Calculated properties

B2GP-PLYP-D3(BJ)//ωB97X-D3(BJ) gives the gas-phase dissociative electron attachment e⁻ + AsCl2(NEt2) → AsCl2⁻ + NEt2 (remark: not checked against measurements; a ground state's spin is unsure) a thermochemical onset at 0 K of 0.89 eV.
r2SCAN-D4//ωB97X-D3(BJ) predicts that Cl⁻ production by DEA to gas-phase HfH2Cl with HfH2 as the neutral fragment (remark: not checked against measurements) has a thermochemical onset at 0 K of 1.98 eV.
B2GP-PLYP-D3(BJ)//ωB97X-D3(BJ) gives gas-phase ion-pair production with cation rearrangement (e⁻ + Co(O)H2 → CoH2⁺ + O⁻ + e⁻) (remark: not checked against measurements; the double hybrid and the other functionals disagree; spin-contaminated; a species has a lower, rearranged form; the neutral has a lower form) a thermochemical onset at 0 K of 7.62 eV.
r2SCAN-D4//ωB97X-D3(BJ) predicts that the dissociative attachment of a free electron to AlOCl2 (gas phase, products AlOCl⁻ and Cl) (remark: not checked against measurements) has a thermochemical onset at 0 K of 1.57 eV.
B2GP-PLYP-D3(BJ)//ωB97X-D3(BJ) gives the gas-phase dissociative ionization e⁻ + GaMe(nPr) → GaMe + nPr⁺ (rearranged) + 2 e⁻ (remark: not checked against measurements) a thermochemical onset at 0 K of 8.42 eV.
B2GP-PLYP-D3(BJ)//ωB97X-D3(BJ) gives the dissociative attachment of a free electron to InO2 (gas phase, products InO⁻ and O) (remark: not checked against measurements) a thermochemical onset at 0 K of -0.04 eV.
B2GP-PLYP-D3(BJ)//ωB97X-D3(BJ) predicts that the gas-phase dissociative ionization e⁻ + Sn(O)Me2 → SnMe2 + O⁺ + 2 e⁻ (remark: not checked against measurements) has a thermochemical onset at 0 K of 17.32 eV.
CCSD(T)//ωB97X-D3(BJ) gives the gas-phase dissociative ionization e⁻ + HfHCl3 → HfCl3 + H⁺ + 2 e⁻ (remark: not checked against measurements) a thermochemical onset at 0 K of 16.85 eV.
ωB97M-V//ωB97X-D3(BJ) predicts that the gas-phase ion-pair formation e⁻ + AlMe2(SiCl3) → AlMe(SiCl3)⁺ + CH3⁻ + e⁻ (remark: not checked against measurements) has a thermochemical onset at 0 K of 10.04 eV.
CCSD(T)//ωB97X-D3(BJ) predicts that the gas-phase DEA channel FeI(CO)2 + e⁻ → FeI(CO)⁻ + CO (remark: not checked against measurements) has a thermochemical onset at 0 K of -0.98 eV.
ωB97M-V//ωB97X-D3(BJ) predicts that the gas-phase EI fragmentation pathway Co(CO)(NO)(PF3) + e⁻ → [Co(CO)(PF3)]⁺ + NO + 2e⁻ (remark: not checked against measurements; spin-contaminated) has a thermochemical onset at 0 K of 8.26 eV.
PBE0-D3(BJ)//ωB97X-D3(BJ) gives F⁻ production by DEA to gas-phase NbF5(OH2) with NbF4(OH2) as the neutral fragment (remark: not checked against measurements) a thermochemical onset at 0 K of 2.02 eV.
r2SCAN-D4//ωB97X-D3(BJ) gives the gas-phase dissociative electron attachment e⁻ + ZrClBr2 → ZrBr2⁻ + Cl (remark: not checked against measurements; a ground state's spin is unsure) a thermochemical onset at 0 K of 4.07 eV.
B2GP-PLYP-D3(BJ)//ωB97X-D3(BJ) gives the gas-phase ion-pair formation e⁻ + SnMe2F → SnMeF⁺ + CH3⁻ + e⁻ (remark: not checked against measurements) a thermochemical onset at 0 K of 9.91 eV.
B2GP-PLYP-D3(BJ)//ωB97X-D3(BJ) predicts that the gas-phase dissociative ionization e⁻ + BCl(OMe) → B(OMe)⁺ + Cl + 2 e⁻ (remark: not checked against measurements) has a thermochemical onset at 0 K of 11.98 eV.
r2SCAN-D4//ωB97X-D3(BJ) predicts that the gas-phase dissociative electron attachment e⁻ + ZnCl(Me-amd) → Zn(Me-amd) + Cl⁻ (Me-amd: N,N'-dimethylacetamidinato) (remark: not checked against measurements) has a thermochemical onset at 0 K of 1.05 eV.